{"compound": "Mg4As2O", "space_group": "I4/mmm", "method": "DFT-r2SCAN", "r2SCAN band gap before spin-orbit correction [eV]": 1.67}
{"compound": "ordered BPNBr2Cl3", "space_group": "Cmce, no. 64", "method": "r2SCAN+rVV10", "calculated E_gap [eV]": 3.57}
{"compound": "Sc3CS2", "space_group": "Immm, no. 71", "method": "DFT-r2SCAN", "optical dielectric constant (real part, 633 nm)": 8.4, "ε2 at 633 nm": 3.7}
{"compound": "Tl5PaS4", "space_group": "C2/m, no. 12", "method": "r2SCAN+rVV10", "Tl 6s PDOS at EF (states/eV/Tl atom)": 0.036, "Tl 6p PDOS at EF (states/eV/Tl atom)": 0.28, "Pa 6d PDOS at EF (states/eV/Pa atom)": 0.079, "Pa 5f PDOS at EF (states/eV/Pa atom)": 0.33, "S 3p PDOS at EF (states/eV/S atom)": 0.034}
{"compound": "CsRbPdSe2", "space_group": "Imm2", "method": "r2SCAN+SOC", "valence-band spin splitting [meV]": 0.00, "valence-band linear Rashba/Dresselhaus spin-splitting coefficient [eV Å]": 0.13, "spin-orbit-induced spin splitting in the conduction band [meV]": 7}
{"compound": "calcite-type InBO3", "space_group": "R-3c, no. 167", "method": "DFT-r2SCAN", "ΔE(VB1–VB2) [eV]": 0.19}
{"compound": "C10H9ClN2O", "space_group": "P-1", "method": "r2SCAN+rVV10", "effective mass of holes at an angle of 15° to [1−10] [m0]": 9.3, "effective mass of holes at an angle of 2° to [110] [m0]": 11, "effective mass of holes along c* [m0]": 22}
{"compound": "Eu3Pd2", "space_group": "R-3", "method": "DFT-r2SCAN", "D(EF) [per eV per atom]": 0.76}
{"compound": "Rb2GdScS4", "space_group": "P-3m1, no. 164", "method": "r2SCAN+rVV10", "nearest-neighbour bond length d(Sc–S) [Å]": 2.65, "nearest-neighbour bond length d(Gd–S) [Å]": 2.76, "nearest-neighbour bond length d(Rb–S) [Å]": 3.27}
{"compound": "C10H13BiI2O2", "space_group": "C2/c, no. 15", "method": "r2SCAN+rVV10", "6p orbital population per Bi atom (occupied states)": 2.1, "barycentre of the filled part of the Bi 6p band referenced to the valence band edge Ev [eV]": -2.93, "2p orbital population per O atom (occupied states)": 4.2, "barycentre of the filled part of the O 2p band referenced to the valence band edge Ev [eV]": -4.90, "5p orbital population per I atom (occupied states)": 5.5, "barycentre of the filled part of the I 5p band referenced to the valence band edge Ev [eV]": -0.79}
{"compound": "TiRuPtGa", "space_group": "I-4m2, no. 119", "method": "DFT-r2SCAN", "N(EF) with SOC [per eV per atom]": 0.26}
{"compound": "PtCu2Au", "space_group": "Pmmm, no. 47", "method": "DFT-r2SCAN", "optical dielectric constant (real part, 633 nm)": -9.9, "ε2 at 633 nm": 22}